First-principles data

Formula & System & Theory & Remark & ΔEB(Ga 1s, initial state) with respect to the pristine-film Ga average [eV] & Ga 1s binding energy shift in the initial-state approximation, relative to the same atom without the defect [eV] \\
\hline
low-density amorphous InGaZnO4 (5.24 g/cm³) & Ga atom (bonded to 4 O; 3.05 Å from the defect) at interstitial H (charge +1; as a hydroxyl; nearest metals In at 2.4 Å, In at 2.6 Å, Ga at 2.9 Å, Ga at 3.0 Å and Zn at 3.2 Å) & r2SCAN & not checked against measurements; a learned potential made the glass; without the cell's charged background, about 0.2 eV higher per unit of positive charge; with the core hole its sign may differ & -0.07 & 0.11 \\